Calculated properties

| formula | symmetry | system | theory | remark | result |
|---|---|---|---|---|---|
| Y2ZnAl | Fm-3m, No. 225 | (110) surface, 5.0 Å thick film | vdW-DF-C09 | - | workfunction 2.7 eV |
| Ni2CuIn | I-4m2, No. 119 | (100) surface, 9.3 Å thick film | hybrid DFT (HSE06) | doubtful: it includes the strain energy of another functional's geometry | E_surf 1.6 J m⁻² |
| BaSrAgSbO6 | I-4 | - | PBEsol+D3(BJ) | - | CBM effective mass 1.39 mₑ |
| RhPdAs | P4/nmm, No. 129 | (100) surface, 9.6 Å thick film | r2SCAN+D3(BJ)-ATM | - | computed VBM–CBM gap 0.0 eV |
| Fe2Pt3Ni3 | F222, No. 22 | neutral nickel-on-platinum antisite defect (next to 4 Fe, 4 Ni and 4 Pt), periodic cell with 32 atoms | HSEsol | doubtful: the cells may be in different spin or electronic states, so their differences needn't come from the stated change | D(E) averaged from about 0.4 eV below to about 0.4 eV above EF 0.258 states/eV per atom; spin polarization around the Fermi energy -36.70 %; total magnetization of the cell 45.23 μB |
| BaCaCoNaN | Imma, No. 74 | - | SevenNet-0 (machine-learned potential) | - | enthalpy of formation -0.1 eV/atom |
| MgCd4Se2Te3 | Cm | (010) surface, 8.9 Å film | PBEsol+D3(BJ) | - | computed VBM–CBM gap 1.7 eV |
| Ga2Se2S3 | Cm, No. 8 | - | rev-vdW-DF2 | doubtful: it includes the strain energy of another functional's geometry | mixing enthalpy with respect to I4/m Ga2Se5 and I4/m Ga2S5 -45.59 meV atom⁻¹ |